Calculated properties

DFT (LDA) gives Sr₂ScTaO₆ [Pmm2] (remark: doubtful) a cell volume per atom of 12.8 A^3/atom.
CHGNet 0.3.0 (machine-learned potential) predicts that V₂W₃C₂N₃ [Pm] (ε_biax = +3% in the (001) plane) has a cell volume per atom of 10.1 A^3/atom.
SevenNet-0 (machine-learned potential) gives ordered Nb₀.₅Ta₀.₅Al₃ [P4/mmm] (pressure: 16 GPa) a cell volume per atom of 14.6 A^3/atom.
SevenNet-l3i5+D3(BJ) (machine-learned potential) gives Ba2TiSnO6 [Amm2] (+2% uniaxial strain along [001]) a cell volume per atom of 14.0 A^3/atom.